First-principles data

- Y₄Ag₃Zn intermetallic (No. 123), (001) plane strained biaxially by +2%, remaining dimensions unchanged: LDA mean density of states in a window of roughly ±0.2 eV centred on EF 0.748 states/eV per atom
- Na₃ReO₄ (sodium rhenium oxide) (No. 44): PBEsol (remark: without LO-TO splitting) highest-frequency Γ mode without LO–TO splitting 891 cm-1
- La2Pt3Zn3 (Amm2): PBEsol E_form -0.64 eV/atom
- Ti₃Co₂Au₃ intermetallic (No. 189), under an applied pressure of 4 GPa: r2SCAN cell volume per atom 14.6 Å3/atom